Computed values

## (010) TiIrO$_{4}$ surface (Cmmm), 13.0 Å film
PBE results
surface formation energy: 0.79 J m⁻²